DFT results

At the DFT-LDA level, WGeAs(001) surface (space group C2/m) shows a specific surface energy of 1.76 J m-2.
According to r2SCAN+rVV10, MnGe₂Se₄ (space group P2₁/m) has a bulk modulus K of 32 GPa.